Simulation summary

With r2SCAN+rVV10, we obtain for C₁₇H₁₃F₄NOS in P-1, triclinic a per-atom electron population of the occupied C(2p) states of 2.6, a C 2p-band center vs. VBM (occupied states) of -5.43 eV, a per-atom electron population of the occupied H(1s) states of 0.7, a H 1s-band center vs. VBM (occupied states) of -5.91 eV, a per-atom electron population of the occupied O(2p) states of 4.7 and an O 2p-band center vs. VBM (occupied states) of -3.40 eV.
Calculations on C1 Co1 Lu1 in P4₂/mmc, tetragonal with r²SCAN yield a B0 of 145 GPa.